NaCl-type SnSe, substitutional Co impurity at the Sn site, 12.5% Co; DFT-LDA; calculated gap between filled and empty levels: 0.000 eV
In5AlN5As in P3m1; HISS; calculated gap between filled and empty levels: 0.000 eV
In4Ga3As3Sb4 in P1, P substituting for As (next to 4 In), 1 in 6; DFT (r2SCAN); calculated gap between filled and empty levels: 0.076 eV
SnCr$_2$Te$_4$ in I4$_1$/amd; DFT (PBEsol); calculated gap between filled and empty levels: 0.000 eV
In$_4$GaAs$_3$Sb$_2$ in Cm, neutral vacancy on the In sublattice (site 4 of 4), 30-atom cell; DFT-LDA; calculated gap between filled and empty levels: 0.000 eV
Ga$_2$Al$_4$AsSb$_5$ in P3m1, substitutional Pb impurity at the Al site (site 2 of 4), 1 in 16; DSH; calculated gap between filled and empty levels: 0.000 eV
Zr$_2$TiPdTe$_8$, neutral Ti on the Zr site (site 2 of 2) in a sheet, 36-atom cell; hybrid DFT (HSE06); calculated gap between filled and empty levels: 0.000 eV
TiS2, Bi substituting for S in a sheet, 1 in 24; GFN1-xTB (tight binding); calculated gap between filled and empty levels: 0.000 eV
BaSi2 in P4332, neutral Si interstitial, 24-atom cell; SG4; calculated gap between filled and empty levels: 0.000 eV
Cu$_2$FeSiSe$_4$ in Fmm2, substitutional Sb impurity at the Si site, 1 in 4; DFT (r2SCAN) (remark: doubtful: the moment doesn't fit the electron count, so bands are partly filled on this k-mesh); calculated gap between filled and empty levels: 0.000 eV
LaCu$_4$Ga in F$\bar{4}$3m, substitutional Zn impurity at the Cu site, 1 in 16; DFT-LDA; calculated gap between filled and empty levels: 0.000 eV
In$_2$PAs in P3m1, neutral vacancy on the As sublattice (site 1 of 4), 48-atom cell; DSH; calculated gap between filled and empty levels: 0.000 eV; largest spin moment on one atom: 0.072 μB
Ga$_6$AlP$_3$As$_4$ in Cm, substitutional Cd impurity at the Ga site (site 3 of 6), 1 in 18; r2SCAN+rVV10; calculated gap between filled and empty levels: 0.000 eV
SnSi$_4$ in I$\bar{4}$m2, substitutional Co impurity at the Si site (site 3 of 5), 12.5% Co; DFT (PBEsol); calculated gap between filled and empty levels: 0.000 eV
Cu$_2$SnCl$_6$, neutral vacancy on the Sn sublattice in a sheet, 36-atom cell; HSE12s; calculated gap between filled and empty levels: 1.077 eV; net spin moment of the cell: 4 μB; largest spin moment on one atom: 0.756 μB
MgVO$_3$ in Cmcm; mBJ; calculated gap between filled and empty levels: 3.318 eV
NaP2S6Y in P-1, triclinic, neutral phosphorus-on-sulfur antisite (site 5 of 6), 40-atom cell; hybrid DFT (HSE06); calculated gap between filled and empty levels: 1.798 eV; net spin moment of the cell: 1 μB; largest spin moment on one atom: 0.348 μB
In2GaAs2Sb in Pm, Hf substituting for In (site 1 of 4), 25% Hf; WC; calculated gap between filled and empty levels: 0.000 eV
Ba$_3$GeO$_5$ in P$\bar{4}$3m, substitutional Ga impurity at the Ge site, 1 in 4; hybrid DFT (HSE06); calculated gap between filled and empty levels: 0.000 eV; net spin moment of the cell: 1 μB; largest spin moment on one atom: 0.212 μB
Al$_2$NP in R3m, substitutional O impurity at the P site, 1 in 7; DFT-LDA; calculated gap between filled and empty levels: 0.000 eV
stannite-type SnHgCu2Te4, Li substitutional on Cu, 10% Li; PBEsol+D3; calculated gap between filled and empty levels: 0.000 eV
MgV$_3$O$_4$F$_4$ in Pm, neutral vacancy on the vanadium sublattice (next to 6 O), 24-atom cell; hybrid DFT (HSE06); calculated gap between filled and empty levels: 1.348 eV; net spin moment of the cell: 5 μB; largest spin moment on one atom: 1.112 μB
inverse perovskite Ba$_3$PbO, substitutional As impurity at the Pb site, 1 in 7; DFT (r2SCAN); calculated gap between filled and empty levels: 0.000 eV
RhSbO$_4$ in I4$_1$md; rev-vdW-DF2; calculated gap between filled and empty levels: 0.194 eV